{"compound": "Ag₂HgS₃SeSn", "space_group": "#7", "method": "HSE", "computed energy band gap [eV]": 0.0}
{"compound": "CdCl₆InTi", "space_group": "#149", "method": "optB86b-vdW", "computed energy band gap [eV]": 0.0}
{"compound": "CCl₂F₂ (Freon 12)", "space_group": "#43", "method": "TASK", "computed energy band gap [eV]": 7.0}
{"compound": "AlGaSe₃", "space_group": "#36", "system": "+2.4% biaxial strain parallel to (010)", "method": "HSE06+D3(BJ)", "computed energy band gap [eV]": 2.3}
{"compound": "C₆H₁₄P₄O₄Te₂", "space_group": "#2", "method": "HSE06+D3(BJ)", "computed energy band gap [eV]": 1.1}
{"compound": "ilmenite-type zinc metagermanate", "method": "HSE", "computed energy band gap [eV]": 4.4}
{"compound": "TaWMo2C4", "space_group": "P3m1", "system": "-1% biaxial strain in the (0001) plane", "method": "GGA-PBEsol", "computed energy band gap [eV]": 0.0}
{"compound": "MnPb₄", "space_group": "#69", "system": "cell parameters taken from MnSn₄", "method": "PBEsol+SOC", "computed energy band gap [eV]": 0.0}
{"compound": "AlAsInP", "space_group": "#156", "method": "HSE", "computed energy band gap [eV]": 1.6}
{"compound": "Al2B3P4As", "space_group": "R3m", "system": "-3% biaxial strain in the (0001) plane, other dimensions held", "method": "SCAN", "remark": "doubtful: the gap is so narrow that the bands may be crossed or inverted", "computed energy band gap [eV]": 0.1}
{"compound": "Ti3VO8", "space_group": "Immm", "system": "+0.75% biaxial strain in the (100) plane", "method": "r²SCAN", "computed energy band gap [eV]": 0.2}
{"compound": "AlCsS₂", "space_group": "#15", "system": "-1.5% axial strain in the [010] direction", "method": "HSE", "computed energy band gap [eV]": 4.5}
{"compound": "BAs (boron monoarsenide)", "space_group": "#136", "system": "cell parameters taken from BP", "observed": "unstrained BAs (F-43m): band gap 1.8 eV (approximate value)", "method": "GGA-PBEsol", "remark": "doubtful: the gap is so narrow that the bands may be crossed or inverted", "computed energy band gap [eV]": 0.0}
{"compound": "OS₂Sc₆Se₆", "space_group": "#44", "method": "HSE", "computed energy band gap [eV]": 3.4}
{"compound": "YGe2", "space_group": "I41/amd", "system": "+1% biaxial strain in the (001) plane", "observed": "unstrained YGe2 (Cc (tetragonal), I41/amd): band gap 0 eV (a metal, no gap)", "method": "GGA-PBEsol", "computed energy band gap [eV]": 0.0}
{"compound": "Ti2NbCu6Al3", "space_group": "P4/mmm", "system": "-0.5% biaxial strain in the (001) plane", "method": "HSE", "computed energy band gap [eV]": 0.0}
{"compound": "KLiCdO2", "space_group": "C2/m", "method": "HSE", "computed energy band gap [eV]": 2.6}
{"compound": "Hg8SeTe7", "space_group": "R3m", "method": "HSE", "computed energy band gap [eV]": 0.0}
{"compound": "C₄H₉Sb₇", "space_group": "#11", "method": "optB88-vdW", "computed energy band gap [eV]": 0.0}
{"compound": "BiS₂SnY₄", "space_group": "#10", "method": "HSE", "computed energy band gap [eV]": 0.0}
{"compound": "PbFCl-type lanthanum sulfofluoride", "observed": "optical gap 3.0 eV (tetragonal, PbFCl type, diffuse reflectance)", "method": "GW (G₀W₀@HSE06)", "computed energy band gap [eV]": 3.0}
{"compound": "Mn2NiAu3", "space_group": "Cmmm", "system": "on the lattice of Mn2PdAu3", "method": "PBEsol+DMFT", "computed energy band gap [eV]": 0.0}
{"compound": "CI₂Sc₂", "space_group": "#164", "method": "HSEsol", "computed energy band gap [eV]": 0.6}
{"compound": "Ba₂HfOS₃", "space_group": "#71", "system": "+1% (001) biaxial strain, out-of-plane dimension fixed", "method": "vdW-DF-cx", "computed energy band gap [eV]": 1.6}
{"compound": "CdK₂Se₄Si", "space_group": "#121", "method": "PBE0", "computed energy band gap [eV]": 2.5}
{"compound": "Se₄Sn₃", "space_group": "#12", "system": "-2% biaxial strain parallel to (001)", "method": "HSE", "computed energy band gap [eV]": 0.0}
{"compound": "Al₂B₆N₅P₃", "space_group": "#156", "method": "HSE", "computed energy band gap [eV]": 1.0}
{"compound": "Ni4In", "space_group": "Imma", "method": "HSE03", "computed energy band gap [eV]": 0.0}
{"compound": "BaCo₂O₆Pb", "space_group": "#187", "system": "NSP calculation", "method": "LAK", "computed energy band gap [eV]": 0.0}
{"compound": "ZrNbSi2Bi2", "space_group": "P4mm", "system": "+2.4% uniaxial strain along [001]", "method": "HSE", "computed energy band gap [eV]": 0.0}
{"compound": "NpSb₂ (neptunium diantimonide)", "space_group": "#129", "method": "HSE", "remark": "not the ground state", "computed energy band gap [eV]": 0.0}
{"compound": "Au4SnGeSb2", "space_group": "P2/m", "method": "HSE", "computed energy band gap [eV]": 0.0}